With r2SCAN, we obtain for LiV6O7 (space group C2/m) a bulk modulus of 176 GPa.

Calculations on Li3Zn4SbS8 (space group P-4) with r2SCAN yield a bulk modulus of 49 GPa.

Calculations on ordered Pd2In0.5Al0.5 (space group Pmc21, No. 26) with r²SCAN+rVV10 yield a bulk modulus of 166 GPa.

Calculations on Sc2Zr7N10 (space group P63/mmc) with r2SCAN yield a bulk modulus of 225 GPa.

With r2SCAN, we obtain for SrThPd6 (space group P4/mmm, No. 123) a bulk modulus of 115 GPa.

With r2SCAN, we obtain for ZnAs2O4 (space group P42/mbc) a bulk modulus of 59 GPa.

Calculations on CmTi2O6 (space group C2/m, No. 12) with r2SCAN yield a bulk modulus of 142 GPa.

With r²SCAN+rVV10, we obtain for Li2VS2 (space group P-3m1, No. 164) a bulk modulus of 65 GPa.

With r2SCAN, we obtain for YCo3O6 (space group C2/m) a bulk modulus of 171 GPa.

With r2SCAN, we obtain for CsTa2W7Si18C2N34 (space group Amm2, No. 38) a bulk modulus of 75 GPa.

With r²SCAN+rVV10, we obtain for ordered Tl4Al2SiTe1.5Se5.5 (space group P1, No. 1) a bulk modulus of 27 GPa.

Calculations on Ta6Co16Si7 (space group Fm-3m) with r2SCAN yield a bulk modulus of 244 GPa.

Calculations on HgSb2F12 (space group R-3, No. 148) with r²SCAN+rVV10 yield a bulk modulus of 22 GPa.

With r2SCAN, we obtain for ZrNiGe (space group Pnma, No. 62) a bulk modulus of 163 GPa.

Calculations on Y6O6(CN2)2Te (space group P-3m1, No. 164) with r2SCAN yield a bulk modulus of 120 GPa.

With r2SCAN, we obtain for SrCuMgGaSe4 (space group I-4, No. 82) a bulk modulus of 46 GPa.

Calculations on SrSiAs2 (space group I-42d, No. 122) with r2SCAN yield a bulk modulus of 50 GPa.

With r2SCAN, we obtain for TiTaPd6 (space group P63/mmc, No. 194) a bulk modulus of 213 GPa.

Calculations on Y3Zn (space group Pnma) with r2SCAN yield a bulk modulus of 47 GPa.

Calculations on GdRuO4 (space group C2/c, No. 15) with r2SCAN yield a bulk modulus of 164 GPa.

With r2SCAN, we obtain for Ba3PbSn4O12 (space group P4mm, No. 99) a bulk modulus of 152 GPa.

With r2SCAN, we obtain for Mn5FeCr6N12 (space group P4/mmm) a bulk modulus of 244 GPa.

With r2SCAN, we obtain for KSr2CuO3 (space group Pmma) a bulk modulus of 69 GPa.

With r²SCAN+rVV10, we obtain for BaIrGeO (space group P4/nmm, No. 129) a bulk modulus of 119 GPa.

With r²SCAN+rVV10, we obtain for BaLuYSn2Se (space group Pmmn, No. 59) a bulk modulus of 60 GPa.

Calculations on BaMg2Cu9 (space group R-3m, No. 166) with r2SCAN yield a bulk modulus of 92 GPa.

Calculations on Y2NiSi3 (space group Fddd, No. 70) with r2SCAN yield a bulk modulus of 112 GPa.

Calculations on Ti4IrB3C2 (space group P-3m1) with r2SCAN yield a bulk modulus of 255 GPa.

With r²SCAN+rVV10, we obtain for Nb6Hg2Zn (space group I4/mmm) a bulk modulus of 145 GPa.

With r2SCAN, we obtain for K8OsTa7O23N (space group P4mm, No. 99) a bulk modulus of 180 GPa.

With r2SCAN, we obtain for MnFe4Co6Si (space group Immm, No. 71) a bulk modulus of 209 GPa.

With r²SCAN+rVV10, we obtain for HgGe20Sb3I3 (space group Pm-3n, No. 223) a bulk modulus of 67 GPa.